DFT results

According to PBEsol, monoclinic PbSiS₂Se₂ [C2] has a formation enthalpy of -0.27 eV atom⁻¹.
At the PET-MAD-S 1.6 (machine-learned potential) level, AlB2P2Sb [P3m1] shows a formation enthalpy of -0.08 eV atom⁻¹.
At the r2SCAN level, tetragonal AuAg₂Sn [I-4m2] shows a formation enthalpy of -0.01 eV atom⁻¹.
At the HSE06 level, monoclinic Li₂HgGeS₂Se₂ [C2] shows a formation enthalpy of -0.80 eV atom⁻¹.
At the r2SCAN level, orthorhombic SrIn₄AgPd₂ [Immm] shows a formation enthalpy of -0.52 eV atom⁻¹.
At the RPA@r2SCAN level, rhombohedral CaTiO₃ [R3c] shows a formation enthalpy of -3.37 eV atom⁻¹. In experiments on CaTiO3 (Pnma), the formation enthalpy is -1660.6 kJ/mol (298 K).
At the r2SCAN level, tetragonal HfAlSe [P4/nmm] shows a formation enthalpy of -0.85 eV atom⁻¹.
At the vdW-DF-cx level, tetragonal RuCuIn [P4/nmm] (remark: doubtful: it includes the strain energy of another functional's geometry) shows a formation enthalpy of 0.09 eV atom⁻¹.
According to r2SCAN, orthorhombic ordered In₀.₂Ga₀.₈As₀.₈Sb₀.₂ [Imm2] has a formation enthalpy of -0.37 eV atom⁻¹.
At the OFR2 level, orthorhombic Hf₃CO₂ [Immm] shows a formation enthalpy of -2.01 eV atom⁻¹.
According to BLYP, rhombohedral Al₅P₃NSb [R3m] has a formation enthalpy of -0.61 eV atom⁻¹.
At the SevenNet-l3i5 (machine-learned potential) level, trigonal BaMgHg₂Al₂ [P-3m1] shows a formation enthalpy of -0.25 eV atom⁻¹.